r²SCAN ΔSCF on r²SCAN+rVV10 geometries predicts that a surface Si atom (bonded to 3 Si, and to C of the adsorbate; 1.4 Å below the adsorbate-free surface's top heavy atom) beside reacted AlEt3 (split into C4H10AlF (with F from the slab, on F) and C2H5 (on Si)) on F/Si(100)-(2×1) (1 ML, one F per dimer atom) (at a coverage of 0.85/nm²) (remark: its lab check passed, but had no case like this; other products may be lower) has a Si 2p3/2 binding energy (referenced to the vacuum level of the adsorbate-free surface, calibrated to one measured line) of 105.61 eV, a Si 2p3/2 binding energy shift relative to the substrate peak of 0.06 eV, an initial-state term of ΔEB(Si 2p3/2) relative to the substrate line of -0.19 eV and a core-hole screening contribution to the Si 2p3/2 BE shift relative to the substrate signal of 0.25 eV. PBEsol ΔSCF on r²SCAN+rVV10 geometries gives a Si atom (in Cl2H3N2Si; bonded to N and 2 Cl, and to N of the surface) of the adsorbed product of the step N-SiCl3* + N2H4 → N-SiCl2(NHNH2)* + HCl (earlier: SiCl4 binds at N-H and loses Cl as HCl) on β-Si₃N₄ (0001) with surface densities of 6.0 nm⁻² for NH₂ and 6.0 nm⁻² for NH (at a coverage of 0.67/nm²) (remark: its lab check passed, but had no case like this; the product may have lower forms) a Si 2p3/2 binding energy (referenced to the vacuum level of the adsorbate-free surface, calibrated to one measured line) of 106.52 eV and a Si 2p3/2 binding energy shift relative to the substrate peak of 1.97 eV. HSE06 ΔSCF on r²SCAN+rVV10 geometries gives a surface Si atom (bonded to 3 Ge, and to N of the adsorbate; 0.4 Å below the adsorbate-free surface's top heavy atom) beside reacted HfCp(NMe2)3 (split into C9H17HfN2 (on Ge) and C2H6N (on Si)) on pristine Si₀.₅Ge₀.₅(100) with buckled dimers in a p(2×2) arrangement (at a coverage of 0.82/nm²) (remark: its lab check passed, but had no case like this; one random arrangement of the alloy; other products may be lower) a Si 2p3/2 binding energy (referenced to the vacuum level of the adsorbate-free surface, calibrated to one measured line) of 104.61 eV and a Si 2p3/2 binding energy shift relative to the substrate peak of 0.39 eV.